When InAgGeSe4 (No. 82) is calculated with HSE06 hybrid DFT, the formation energy is -0.46 eV/atom.
We ran r2SCAN meta-GGA on CaPdGe2 (Cmcm) and found that its volume is 20.2 Å³/atom.
When Sn2BeMgP4 (No. 82) is calculated with r2SCAN+rVV10, the formation energy is -0.32 eV/atom.
We ran r2SCAN meta-GGA on Hf2CoN2 (No. 139) and found that its width of the hyperbolic range of photon energy is 0.11 eV, its chroma C* is 5, its lightness L* is 68, its redness a* is -3, its yellowness b* is 3.6 and its least plasma energy over polarisations is 2.95 eV.
We ran r2SCAN meta-GGA on Co3FeGe (No. 198) and found that its largest atomic moment is 2.62 μB, its magnetisation is 1.53 T, its size of the spin polarisation at Fermi level is 61 % and its lead of parallel spins over the best other order is 146 meV per magnetic atom.
When Ta4Cu2O11 (No. 15) is calculated with r2SCAN with the gap of HSE06, with independent particles, the film's extinction coefficient k at 633 nm is 0.00 and the film's refractive index n at 633 nm is 2.36.
When the ScPa(10-11) surface (No. 187) is calculated with r2SCAN+rVV10, the surface energy is 1.68 J/m2.
When In2HgCu2S5 (No. 5) is calculated with r2SCAN meta-GGA, the formation energy is -0.55 eV/atom.
We ran HSE06 hybrid DFT on MgZnSi2P4 (I-4) and found that its lattice thermal conductivity in its best direction at 300 K by the Boltzmann equation in HSE06 is 19.57 W/(m K).
When In2Au2Cs (No. 139) is calculated with r2SCAN meta-GGA, the volume is 28.4 Å³/atom.
When perovskite dysprosium chromite is calculated with Boltzmann equation in r2SCAN+U (remark: without scattering by spins), the ratio of the best direction's lattice thermal conductivity to the worst's at 300 K by the Boltzmann equation in r2SCAN+U is 1.07, the lattice thermal conductivity in its worst direction at 300 K by the Boltzmann equation in r2SCAN+U is 9.31 W/(m K) and the mean lattice thermal conductivity in r2SCAN+U at 300 K is 9.57 W/(m K).
When bismuth tungstate (No. 29) is calculated with r2SCANh, of the electrons alone, at long wavelengths, the birefringence is 0.047 and the refractive index is 2.318.
When Al2ZnNi5 (No. 65) is calculated with r2SCAN, from the Fermi surface, the mean plasma frequency is 3.23 eV.
We ran r2SCAN meta-GGA on the (10-10) surface of Ta3GeC2 (P63/mmc) and found that its work function is 3.71 eV.
When CuNa2As (No. 63) is calculated with r2SCAN+rVV10, the bulk modulus is 36 GPa.
When ordered MgTe0.75S0.25 (No. 25) is calculated with r2SCAN+rVV10, the hydrostatic piezoelectric coefficient is 0.1 pC/N, the least principal strain coefficient in a field along the polar axis is -4.0 pC/N, the largest piezoelectric shear coefficient is 8.9 pC/N and the largest coupling of a shear thickness vibration is 2.5 %.
When spinel trinickel tetrasulfide is calculated with G0W0 from r2SCAN, the inelastic mean free path of electrons at 5 eV by G0W0 is 2.1 nm, the lifetime of holes at 2 eV by G0W0 is 4.9 fs and the inelastic mean free path of holes at 2 eV by G0W0 is 0.5 nm.
We ran r2SCAN meta-GGA on CdInAsS (R3m) and found that its density is 5.13 g/cm³, its energy above competing phases is 20 meV/atom and its cohesive energy is 2.90 eV/atom.
We ran r2SCAN meta-GGA on C10N2SeF6 (P21) and found that its electronic permittivity by r2SCAN is 3.19.
When the Mn2CuO6(0001) surface (No. 162) is calculated with r2SCAN meta-GGA, the surface energy is 0.80 J/m2.
When MnZnLi2F6 (No. 146) (temperature: 300) is calculated with r2SCAN meta-GGA (remark: without scattering by spins), the lattice thermal conductivity in its best direction at 300 K by the Boltzmann equation in r2SCAN is 2.78 W/(m K), the mean lattice thermal conductivity with one isotope of each element at 300 K by the Boltzmann equation in r2SCAN is 2.72 W/(m K), the lattice thermal conductivity along a at 300 K by the Boltzmann equation in r2SCAN is 2.69 W/(m K), the lattice thermal conductivity along b at 300 K by the Boltzmann equation in r2SCAN is 2.69 W/(m K) and the lattice thermal conductivity along c at 300 K by the Boltzmann equation in r2SCAN is 2.78 W/(m K).
When SnHfSe3 (No. 62) is calculated with r2SCAN+rVV10, the bulk modulus is 29 GPa.
We ran r2SCAN meta-GGA on the Ti6C3O2(001) surface (No. 12) and found that its work function is 4.20 eV.
We ran r2SCAN meta-GGA on the Au2Pt2Mg7(110) surface (No. 139) and found that its surface energy is 0.93 J/m2.
We ran r2SCAN, from the optical spectrum on ScY2Te4 (No. 12) and found that its plasma energy of the free electrons is 2.81 eV.
When Sc2BiSb (R-3m) is calculated with r2SCAN meta-GGA, the shear modulus is 38 GPa and the Young's modulus is 97 GPa.
We ran r2SCAN meta-GGA on the rubidium niobate(100) surface (No. 99) and found that its surface energy is 0.77 J/m2.
When Ir2Y6O (No. 14) is calculated with r2SCAN meta-GGA, the formation energy is -1.22 eV/atom.
When CuSrNa (No. 164) is calculated with r2SCAN, Reuss's bound at 300 K, the Reuss bulk modulus at 300 K by r2SCAN is 11.0 GPa.
We ran r2SCAN meta-GGA on Mn6La2SrGe6 (No. 139) and found that its formation energy is -0.60 eV/atom.
When cinnabar-type mercury selenide (No. 154) is calculated with perturbation theory (r2SCAN), the electronic permittivity, as AMSET was given it is 10.1.
When HfPS (No. 71) is calculated with HSE06 hybrid DFT, the density is 7.61 g/cm³ and the energy above competing phases is -10 meV/atom.